Computed values

According to DFT (PBEsol), fluorite-type AuGa2 has a ρ of 9.915 g cm⁻³, a ⟨dNN⟩ of 2.635 Å, an a of 6.085 Å and a mean distance between the gallium site and the 4 closest atoms of 2.635 Å. In experiments on AuGa2 (Fm-3m), a = 6.06 Å (C1 (fluorite or antifluorite type)).
According to DFT (PBEsol), O8 Si3 Sn1 (space group P2/m) (uniaxial ε_[001] = +1.5%, ε⊥ = 0) has a ⟨dNN⟩ of 1.825 Å, a d_min(Sn–first shell) of 1.995 Å and a longest center-to-vertex distance in the Sn coordination polyhedron of 2.101 Å.
According to PET-OMAD-S (machine-learned potential), a freestanding sheet of Ge1 S1 Se1 (remark: without LO-TO splitting) has a highest phonon wavenumber at q = 0 (without LO–TO splitting) of 364 1/cm.
According to DFT (PBE), a freestanding sheet of Hf1 Se4 Zr1 (uniaxial strain εyy = +1.2%, y in-plane and ⊥ shortest lattice vector) has an EA of 5.1 eV.
At the MS2 level, Mg3Sn (space group Pm-3m) (remark: doubtful) shows a Fermi velocity averaged over the Fermi surface of 9.836 10⁵ m/s.
According to DFT (PBE), MgInAlO4 (space group R3m) (+2% uniaxial strain along [1-100], other dimensions held) has a ⟨dNN⟩ of 1.969 Å, a d_min(O–first shell) of 1.874 Å and a longest center-to-vertex distance in the O coordination polyhedron of 2.227 Å.
According to SevenNet-l3i5 (machine-learned potential), Pb2ZrSnO6 (space group P4/mmm) has a GH of 74.01 GPa, an E_Hill of 190.6 GPa, an elastic stiffness coefficient c11 of 246.9 GPa, an elastic stiffness coefficient c12 of 119.3 GPa, an elastic stiffness coefficient c13 of 86.92 GPa and an elastic stiffness coefficient c33 of 266.1 GPa.
At the WC level, wurtzite MnN (ε_biax = +2% in the (0001) plane) shows a net spin moment of 0.6 μ_B/atom.
At the revPBE level, Lu1 Mg3 (space group Pm-3m) (remark: without LO-TO splitting) shows a highest phonon wavenumber at q = 0 (without LO–TO splitting) of 217 1/cm.
According to MACE-MPA-0 (machine-learned potential), a freestanding sheet of Bi5 Sb1 Se1 Te8 (uniaxial strain εxx = +1.5%, x ∥ shortest lattice vector) has a strain energy per atom of 1.044 meV/atom and a uniaxial membrane stress (negative in compression) of 0.670 N/m.
At the DFT (PBEsol) level, B1 In1 Zr2 (space group P6_3/mmc) shows a volume of 19 A^3/atom.
At the DFT (PBEsol) level, a freestanding sheet of Mo1 S4 Se2 W2 (ε_biax = +2% in plane) shows an electron effective mass m* of 0.35 m₀.
According to PET-OMat-S (machine-learned potential), Hf2 N5 V1 Zr2 (space group R-3m) (remark: without LO-TO splitting) has a highest phonon wavenumber at q = 0 (without LO–TO splitting) of 552 1/cm.
According to DFT (PBE), Ba1 Ca1 Mg1 O8 Si2 Sr1 (space group P3m1) has a volume of 13 A^3/atom.
According to DFT (PBEsol), Co1 O2 Zn1 (space group P3m1) (ferromagnetic (0001) sheets with alternating magnetization) (remark: doubtful) has an electronic density of states near the Fermi level (within about 0.4 eV) of 0.507 states/eV per atom.
At the rev-vdW-DF2 level, Mo1 Se4 Ta1 (space group P-6m2) shows a volume of 21 A^3/atom.
At the DFT (PBEsol) level, Cd13 Fe1 (space group C2/m) (uniaxially strained by +1.5% along [010]) shows an a of 11.75 Å, a b lattice parameter of 8.539 Å, a lattice constant c of 5.686 Å, a ρ of 8.999 g cm⁻³, a ⟨dNN⟩ of 2.856 Å and a d_min(Cd–first shell) of 2.843 Å.
At the PET-OMAD-S (machine-learned potential) level, As1 Ca2 H1 (space group P4/mmm) (remark: without LO-TO splitting) shows a highest phonon wavenumber at q = 0 (without LO–TO splitting) of 860 1/cm.
At the mBJ level, La1 Li1 O8 Te2 (space group I-4) shows an electron effective mass m* of 0.79 m₀.
According to LDA+SOC, B1 SnC has an electronic density of states near the Fermi level (within about 0.2 eV) of 0.461 states/eV per atom and a Fermi velocity averaged over the Fermi surface of 6.803 10⁵ m/s.
At the MEAM (force field) level, Co2 Fe2 Ni1 (space group R3m) (ε_biax = -3% in the (0001) plane) shows a volume of 11 A^3/atom.
At the DFT (PBEsol) level, Al1 As1 Ga1 N1 (space group P3m1) (ε_biax = -1% in the (0001) plane) shows a strain perpendicular to the (0001) plane of 0.523 %.
At the DFT (PBE) level, Al1 As1 Bi1 In1 (space group Pm) (remark: without LO-TO splitting) shows a highest phonon wavenumber at q = 0 (without LO–TO splitting) of 303 1/cm.
According to EAM (force field), Fe2 Ni3 (space group P-3m1) has a GH of 33.99 GPa, an E_Hill of 95.51 GPa, an elastic stiffness coefficient c11 of 255.4 GPa, an elastic stiffness coefficient c12 of 162.6 GPa, an elastic stiffness coefficient c13 of 82.43 GPa and an elastic stiffness coefficient c33 of 342.4 GPa.